Computed values

formula & space group & method & theoretical band gap [eV] \\
\hline
PdIrSrO6 & P312 & HSE06 & 1.55 \\